DFT results

monoclinic NdSm2Ta3O12 [C2/c] was studied in DFT (r2SCAN), where its ε_inf equals 4.30, its lowest optical phonon frequency at Γ equals 81 cm^-1 and its ω_max(Γ) with LO–TO splitting equals 826 cm^-1.
Within DFT (r2SCAN), a (01-11) slab of anti-CdI2-type Ti2O is found to have a surface formation energy of 1.82 J/m2.
monoclinic Mn9Pd10Ge8 [Cm] was studied in DFT (r2SCAN), where its volumetric mass density equals 8.72 g cm⁻³, its decomposition energy (negative if stable) equals 25 meV atom⁻¹, its cohesive energy of the solid equals 4.15 eV/atom and its density of states at the Fermi level equals 0.23 per eV per atom.
hexagonal Hf8Ti16TlC16S12 [P-6m2] was studied in DFT (r2SCAN), where its formation energy per atom equals -1.23 eV/atom.